Simulation summary

Within HSE, Y2Cu2O5(100) (C2/m) (film 17.2 angstroms in thickness) is found to have a DOS near E_F (about ±0.2 eV) of 0.202 states/eV per atom.
Within HSE, Ti4CoSn(101) (P4/mcc) (film 8.0 angstroms in thickness) is found to have a DOS near E_F (about ±0.2 eV) of 0.540 states/eV per atom.
Within SCAN+rVV10, PdSnSe2(11-20) (R-3m) (film 3.9 angstroms in thickness) is found to have a DOS near E_F (about ±0.2 eV) of 0.430 states/eV per atom.
Within DFT-LDA, UCuBi2(100) (P4/nmm) (film 6.8 angstroms in thickness) (remark: not the ground state) is found to have a DOS near E_F (about ±0.2 eV) of 2.779 states/eV per atom, a spin polarization P close to the Fermi level of 83.08 % and a maximum atom-resolved spin moment of 2.094 μ_B.
A (010) film of Mg2Zn3Al2 (about 10 Å thick (on the ordered crystal's own axes), with Cd for the outermost Mg) was studied in HISS, where its DOS near E_F (about ±0.2 eV) equals 0.374 states/eV per atom.
IrRh2Al3(101) (P4/mmm) (film 11.3 angstroms in thickness) was studied in HSE12, where its DOS near E_F (about ±0.2 eV) equals 0.161 states/eV per atom.
Within MVS, a (010) film of TiCoAl4 (≈10-Å-thick layer with the outermost Al substituted by Pt, indices in the ordered crystal's lattice basis) is found to have a DOS near E_F (about ±0.2 eV) of 0.675 states/eV per atom.
A (101) film of NbRh (thickness ≈ 11 Å, Ta substituted for the outermost Nb) was studied in HSEsol, where its DOS near E_F (about ±0.2 eV) equals 0.466 states/eV per atom.
Within HSEsol, Fe3PtNi2(110) (P4/mmm) (film 7.3 angstroms in thickness) is found to have a DOS near E_F (about ±0.2 eV) of 0.311 states/eV per atom and a maximum atom-resolved spin moment of 3.465 μ_B.
Nb5Ge(010) (Cmmm) (film 13.5 angstroms in thickness) was studied in GGA-PBEsol, where its DOS near E_F (about ±0.2 eV) equals 1.125 states/eV per atom.
Ta4Mn (I4/m) was studied in MGGAC, where its DOS near E_F (about ±0.2 eV) equals 0.741 states/eV per atom.
KRh2P2(101) (I4/mmm) (film 3.7 angstroms in thickness) was studied in HSE, where its DOS near E_F (about ±0.2 eV) equals 0.590 states/eV per atom.